Within transition-state theory on ωB97M-V//r²SCAN+rVV10, bis(ethylcyclopentadienyl)ruthenium adsorbed on a full inhibitor layer of (diethylamino)trimethylsilane (bound by SiMe3(NEt2) + H* → SiC3H9* + C4H11N; 0.7 per nm²) on methylated a-SiO$_{2}$ (SiOCH model) with 2.8 Si-CH$_{3}$ and 1.4 OH per nm² (lateral cell area 1.45 nm², under 10 Pa of gas) (remark: not checked against measurements; one patch of a glass that a learned potential made; the slab may have a lower form; with estimated vibrations) is found to have a log10 of the equilibrium site occupancy (fraction of sites) by the intact molecule at 250 °C, neglecting reactions of -6.8.